formula	space group	system	functional	remark	result
hcp Y	P6₃/mmc, No. 194	-1.2% (0001) biaxial strain	DFT-PBE	-	lowest zone-center optical phonon frequency (negative if imaginary) 84.69 cm⁻¹
Ga₆As₂PSb₃	P31m, No. 157	-	SevenNet-l3i5 (machine-learned potential)	-	lowest zone-center optical phonon frequency (negative if imaginary) 58.93 cm⁻¹
4H-Ge	-	+1% (0001) biaxial strain	GFN1-xTB (tight binding)	-	lowest zone-center optical phonon frequency (negative if imaginary) 41.56 cm⁻¹
ZrSe₂	P4₂/nmc, No. 137	-	SevenNet-l3i5 (machine-learned potential)	-	lowest zone-center optical phonon frequency (negative if imaginary) 49.86 cm⁻¹
SrCd₂As₂	P3̄m1, No. 164	-2.4% (0001) biaxial strain	DFT-PBEsol	-	lowest zone-center optical phonon frequency (negative if imaginary) 61.76 cm⁻¹
EuPbTi₂O₆	I4̄2m, No. 121	-	MACE-MPA-0 (machine-learned potential)	-	lowest zone-center optical phonon frequency (negative if imaginary) -89.29 cm⁻¹
ordered Ga₀.₅Al₀.₅Sb	R3m, No. 160	-	PET-OMAD-S (machine-learned potential)	-	lowest zone-center optical phonon frequency (negative if imaginary) 46.75 cm⁻¹
TiAgAl2	P4/mmm	-	EAM (force field)	doubtful: it relaxed to a cell whose proportions differ from the given one's by over 8%	lowest zone-center optical phonon frequency (negative if imaginary) 117.9 cm⁻¹
InGa₂P₃	P3m1, No. 156	-3.6% (112̄0) biaxial strain	GFN1-xTB (tight binding)	-	lowest zone-center optical phonon frequency (negative if imaginary) 43.78 cm⁻¹
HfNbSi₂	R3̄m, No. 166	-	PET-OMat-S (machine-learned potential)	-	lowest zone-center optical phonon frequency (negative if imaginary) 129.6 cm⁻¹
MgZn₂S₂Se	P3m1, No. 156	-	DFT-PBEsol	-	lowest zone-center optical phonon frequency (negative if imaginary) 49.86 cm⁻¹; mean electronic dielectric constant ε∞ 5.734; zero-frequency electronic refractive index (directional average) 2.395
C	R3̄m, No. 166	+0.8% (0001) biaxial strain	DFT (LDA)	-	lowest zone-center optical phonon frequency (negative if imaginary) 31.85 cm⁻¹
LiBiO3	R-3c	-	DFT (LDA)	-	lowest zone-center optical phonon frequency (negative if imaginary) -191.8 cm⁻¹
In₆NAs₅	P3m1, No. 156	-	MACE-MPA-0 (machine-learned potential)	-	lowest zone-center optical phonon frequency (negative if imaginary) 25.45 cm⁻¹
ZnZrO₃	R3c, No. 161	-	rigid-ion Morse (force field)	-	lowest zone-center optical phonon frequency (negative if imaginary) 120.5 cm⁻¹
YNiBi	F-43m	on the lattice of YPdBi	DFT-PBEsol	-	lowest zone-center optical phonon frequency (negative if imaginary) 123.2 cm⁻¹
MoS₂	-	2D sheet, uniaxially strained in-plane by +1.6%, normal to a shortest lattice vector	SevenNet-l3i5 (machine-learned potential)	-	lowest zone-center optical phonon frequency (negative if imaginary) 244.1 cm⁻¹
α-GeTe	R3m	+1.6% biaxial strain in the (11-20) plane	PET-OMat-S (machine-learned potential)	-	lowest zone-center optical phonon frequency (negative if imaginary) 98.19 cm⁻¹
Ti₂SnO₆	C222, No. 21	-	DFT-PBE	-	lowest zone-center optical phonon frequency (negative if imaginary) -31.37 cm⁻¹; mean electronic dielectric constant ε∞ 3.183
TiNbSi₂	Pmmm, No. 47	uniaxial strain ∥ [010]: +3%	DFT (LDA)	-	lowest zone-center optical phonon frequency (negative if imaginary) -74.23 cm⁻¹
MgAg₂	Fd3̄m, No. 227	at the lattice parameters of MgCu₂	DFT-r2SCAN	-	lowest zone-center optical phonon frequency (negative if imaginary) -103.2 cm⁻¹
Cd₂ZnS₂Se	Imm2, No. 44	-2.4% (010) biaxial strain	DFT-PBE	-	lowest zone-center optical phonon frequency (negative if imaginary) 45.49 cm⁻¹
SrNbO₃	Pm3̄m, No. 221	external pressure of 20 GPa	PET-MAD-S 1.6 (machine-learned potential)	-	lowest zone-center optical phonon frequency (negative if imaginary) 130.9 cm⁻¹
WS2	-	sheet	DFT-PBE	-	lowest zone-center optical phonon frequency (negative if imaginary) 282.1 cm⁻¹